PBEsol ΔSCF on r²SCAN geometries predicts that the Ca$_{\mathrm{Hf}}$–Vac$_{\mathrm{O}}$ complex in baddeleyite-type HfO$_{2}$ (charge 0, on the O site with 3 Hf at 2.04 to 2.14 Å, atom: O with 2 Hf at 1.97 to 2.06 Å and 1 Ca at 2.19 Å, 2.2 Å from the defect) (remark: such values missed their lab check) has an O 1s BE shift referenced to the same crystallographic site in the pristine host of -0.63 eV and an O 1s BE shift referenced to the mean over O sites in the pristine host of -0.87 eV.

HSE06 ΔSCF on r²SCAN geometries predicts that an O atom (of a hydroxyl; neighbours Zn at 1.90 Å (which has 4 O), Zn at 2.18 Å (5 O), Zn at 2.30 Å (5 O); H at 0.972 Å; 0.97 Å from the defect) at interstitial H (charge -1; as a hydroxyl; nearest metals Zn at 2.4 Å, Zn at 2.7 Å, Zn at 2.7 Å, In at 2.8 Å and In at 2.9 Å) in a-InZnO (In:Zn = 2:1) (remark: a learned potential made the glass; it may ionize in a larger cell; metals trap two of the electrons, and in HSE06 such forms are almost never as stable as charge +1; includes a lasting rearrangement of the glass; without the cell's charged background, about 0.2 eV higher per unit of positive charge) has an O 1s core-level binding energy shift relative to the O average in the defect-free film of 1.01 eV.